First-principles data

## Sn₄Cu₂SrBa (Amm2)
DFT (r2SCAN) results
compression modulus: 52 GPa

## Ca₃Si₂O₆(OH)₂·2H₂O (Cc)
DFT (r2SCAN) results
compression modulus: 76 GPa

## C₁₁H₁₁ClO₃ (P2₁)
r2SCAN+rVV10 results
compression modulus: 11 GPa

## Ir₃Rh₃Sc₂B₄ (P2/m)
DFT (r2SCAN) results
compression modulus: 252 GPa

## Sn₃ZnBa (I4mm)
DFT (r2SCAN) results
compression modulus: 46 GPa

## Ti₃PN₂ (P6₃/mmc)
DFT (r2SCAN) results
compression modulus: 230 GPa

## GaRh₂LaSi (P4/nmm)
DFT (r2SCAN) results
compression modulus: 140 GPa

## AlRhCoMn (F4̄3m)
DFT (r2SCAN) results
compression modulus: 167 GPa